Q: What does DD-PBE0 on HSE06 geometries give for a rhodium atom occupying a hafnium lattice site (Rh_Hf) in ordered Hf₀.₅Zr₀.₅O₂ in Pc (polar orthorhombic phase, Hf and Zr in alternate (001) planes, charge 0, spin 1/2, about C1 symmetry, nucleus: Zr with 7 O at 2.06 to 2.29 Å, 3.62 Å from the atom with the most spin)?
A: The Voronoi spin population of the atom is 0.007 electrons.

Q: What does DD-PBE0 on HSE06 geometries give for a vacancy–phosphorus defect pair (V_O–P_Si) in hafnium silicate in I4₁/amd (charge 0, spin 1/2, about Cs symmetry, nucleus: P with 3 O at 1.61 to 1.64 Å, part of the defect, 3.06 Å from the atom with the most spin) (remark: this charge is never the stable one)?
A: The Voronoi spin population of the atom is 0.140 electrons.

Q: What does r²SCAN on HSE06 geometries give for a sulfur–nitrogen defect pair (S_C–N_C) in 4H-silicon carbide in P6₃mc (4H polytype, charge 0, spin 1/2, on the hexagonal site of C and the quasi-cubic site of C, about Cs symmetry, nucleus: Si with 3 C at 1.84 Å and 1 S at 2.33 Å, with the most spin) (remark: probably depends on the cell's size)?
A: The Voronoi spin population of the atom is 0.234 electrons.

Task: estimate the DD-PBE0 on HSE06 geometries result for a hydrogen–nitrogen defect pair (Hᵢ–N_O) in ferroelectric orthorhombic hafnium oxide (charge -1, spin 1/2, on the O site with 3 Hf at a mean 2.10 Å, about C1 symmetry, nucleus: Hf with 6 O at 2.03 to 2.25 Å and 1 N at 2.17 Å, 3.53 Å from the atom with the most spin) (remark: this charge is never the stable one; the electron may be partly the host's own).
Answer: Voronoi spin population of the atom 0.004 electrons

Task: estimate the r²SCAN on HSE06 geometries result for O on N's site next to Y on Al's site in wurtzite AlN in P63mc (charge 0, spin 1/2, about C1 symmetry, nucleus: Y with 4 N at 2.14 to 2.92 Å and 1 O at 2.22 Å, part of the defect, 2.99 Å from the atom with the most spin) (remark: this charge is never the stable one).
Answer: Voronoi spin population of the atom 0.225 electrons

Q: What does DD-PBE0 on HSE06 geometries give for a silicon atom occupying a phosphorus lattice site (Si_P) in ZB indium phosphide (charge 0, spin 1/2, about Cs symmetry, nucleus: Si with 4 In at 2.55 to 2.65 Å, part of the defect and with the most spin) (remark: sensitive to the k-mesh)?
A: The Voronoi spin population of the atom is 0.220 electrons.

Task: estimate the r²SCAN on HSE06 geometries result for a gallium–gallium defect pair (Ga_Sn–Ga_Sn) in rutile tin dioxide (charge -1, spin 1/2, about Cs symmetry, nucleus: Sn with 6 O at 2.05 to 2.09 Å, 3.76 Å from the atom with the most spin).
Answer: Voronoi spin population of the atom -0.001 electrons

Q: What does HSE give for a lithium–platinum defect pair (Liᵢ–Pt_Si) in diamond cubic silicon (charge 0, spin 1/2, about C1 symmetry, nucleus: Si with 4 Si at 2.34 to 2.36 Å, 3.81 Å from the atom with the most spin) (remark: the ground state is unsure)?
A: The Voronoi spin population of the atom is 0.032 electrons, the s-orbital spin population in the atom's PAW sphere is 0.003 electrons, the l = 1 component of the spin population in the atom's PAW sphere is 0.012 electrons and the integrated d spin density inside the atomic PAW sphere is 0.001 electrons.

Task: estimate the DD-PBE0 on HSE06 geometries result for Cu on Y's site in cubic Y2O3 in Ia-3 (charge -1, spin 1/2, on the Y site with 6 O at a mean 2.28 Å, about C1 symmetry, nucleus: Y with 6 O at 2.24 to 2.37 Å, 3.33 Å from the atom with the most spin).
Answer: Voronoi spin population of the atom -0.001 electrons

Q: What does HSE give for a tantalum–magnesium defect pair (Ta_Zr–Mg_Zr) in baddeleyite (zirconia) (charge -2, spin 1/2, about C1 symmetry, nucleus: Zr with 7 O at 2.06 to 2.28 Å, 3.45 Å from the atom with the most spin)?
A: The Voronoi spin population of the atom is 0.012 electrons, the s-orbital spin population in the atom's PAW sphere is 0.003 electrons and the integrated d spin density inside the atomic PAW sphere is 0.009 electrons.

Task: estimate the PBEsol on HSE06 geometries result for a zinc–hafnium defect pair (Zn_Al–Hf_Al) in corundum (alumina) (charge -1, spin 1/2, about C1 symmetry, nucleus: Hf with 6 O at 1.96 to 2.20 Å, part of the defect and with the most spin).
Answer: Voronoi spin population of the atom 0.548 electrons

Task: estimate the r²SCAN on HSE06 geometries result for a platinum atom occupying a gallium lattice site (Pt_Ga) in 3C-gallium phosphide (charge +1, spin 1, about Cs symmetry, nucleus: Pt with 4 P at 2.31 to 2.34 Å, part of the defect and with the most spin) (remark: the ground state is unsure).
Answer: Voronoi spin population of the atom 0.569 electrons

Q: What does HSE give for a phosphorus–bismuth defect pair (P_Ge–Bi_Ge) in diamond-cubic germanium in Fd-3m (at the measured lattice, charge +1, spin 1/2, about Cs symmetry, nucleus: Ge with 4 Ge at 2.44 to 2.45 Å, 8.35 Å from the atom with the most spin, mean of 2 alike) (remark: this charge is never the stable one)?
A: The Voronoi spin population of the atom is 0.019 electrons, the s-orbital spin population in the atom's PAW sphere is 0.004 electrons, the l = 1 component of the spin population in the atom's PAW sphere is 0.006 electrons and the integrated d spin density inside the atomic PAW sphere is 0.001 electrons.

Task: estimate the PBEsol on HSE06 geometries result for a hydrogen–lanthanum defect pair (Hᵢ–La_Zr) in zircon (ZrSiO₄) (charge +1, spin 1/2, about C1 symmetry, nucleus: Si with 4 O at 1.61 to 1.67 Å, 2.99 Å from the atom with the most spin) (remark: this charge is never the stable one).
Answer: Voronoi spin population of the atom -0.003 electrons

Task: estimate the PBEsol on HSE06 geometries result for P on N's site next to interstitial Be in wurtzite GaN in P63mc (charge +1, spin 1/2, about Cs symmetry, nucleus: P with 1 Be at 2.09 Å and 4 Ga at 2.24 to 2.26 Å, part of the defect, 2.09 Å from the atom with the most spin) (remark: this charge is never the stable one).
Answer: Voronoi spin population of the atom 0.029 electrons

Task: estimate the HSE result for Si on As's site next to Si on As's site in zinc-blende GaAs in F-43m (charge -1, spin 1/2, about C2v symmetry, nucleus: Si with 4 Ga at 2.38 to 2.44 Å, part of the defect and with the most spin, mean of 2 alike) (remark: probably depends on the cell's size).
Answer: Voronoi spin population of the atom 0.147 electrons, s-orbital spin population in the atom's PAW sphere 0.002 electrons, l = 1 component of the spin population in the atom's PAW sphere 0.064 electrons and integrated d spin density inside the atomic PAW sphere 0.002 electrons

Q: What does HSE give for a nickel atom occupying a titanium lattice site (Ni_Ti) in anatase titanium dioxide in I4₁/amd (charge -2, spin 1, about D2d symmetry, nucleus: Ti with 6 O at 1.83 to 2.00 Å, 3.74 Å from the atom with the most spin, mean of 4 alike)?
A: The Voronoi spin population of the atom is 0.014 electrons and the integrated d spin density inside the atomic PAW sphere is 0.015 electrons.

Task: estimate the r²SCAN on HSE06 geometries result for a silver atom occupying a silicon lattice site (Ag_Si) in zinc-blende Si₀.₅Ge₀.₅ (an ordered alloy, charge -1, spin 1, about C3v symmetry, nucleus: Si with 4 Ge at 2.39 to 2.41 Å, 3.9 Å from the atom with the most spin, mean of 6 alike) (remark: the ground state is unsure).
Answer: Voronoi spin population of the atom 0.038 electrons

Task: estimate the HSE result for a vacancy–aluminum defect pair (V_O–Al_La) in hexagonal lanthanum oxide (charge +1, spin 1/2, on the O site with 6 La at a mean 2.73 Å, about Cs symmetry, nucleus: La with 7 O at 2.32 to 2.73 Å, 7.43 Å from the atom with the most spin, mean of 2 alike).
Answer: Voronoi spin population of the atom 0.001 electrons

Q: What does HSE give for Al on Si's site next to Hf on Si's site in β-Si3N4 in P63/m (charge 0, spin 1/2, about Cs symmetry, nucleus: Si with 4 N at 1.69 to 1.77 Å, 3.39 Å from the atom with the most spin, mean of 2 alike)?
A: The Voronoi spin population of the atom is 0.000 electrons, the s-orbital spin population in the atom's PAW sphere is -0.001 electrons, the l = 1 component of the spin population in the atom's PAW sphere is -0.001 electrons and the integrated d spin density inside the atomic PAW sphere is 0.001 electrons.

Task: estimate the r²SCAN on HSE06 geometries result for a substitutional gold atom (Au_C) in cubic diamond (carbon) (charge -1, spin 1, about C3v symmetry, nucleus: Au with 6 C at 1.89 to 2.54 Å, part of the defect and with the most spin).
Answer: Voronoi spin population of the atom 0.460 electrons